Simulation summary

With DFT-PBEsol, we obtain for the neutral point defect V_P in zinc-blende boron phosphide (32-atom cell) an avg. 1NN radial relaxation around the defect (+ outward, − inward) of 0.120 Å and a largest displacement of a host atom of 0.120 Å.